| Formula | Space group | System | Functional | Remark | Result |
|---|---|---|---|---|---|
| tetragonal CoFeGe2Sc | I-4m2 | biaxially strained by -2.25% in the (001) plane | GGA-PBEsol | without LO-TO splitting | highest zone-center phonon 349 cm⁻¹ |
| orthorhombic AlCuMg | Imma | at a pressure of 15 GPa | r²SCAN | - | lattice constant a 4.906 Å; lattice constant b 4.984 Å; lattice constant c 6.731 Å; density 4.635 g/cm³; mean distance to the nearest neighbour 2.542 Å; shortest distance from Al to its first shell of neighbours 2.427 Å |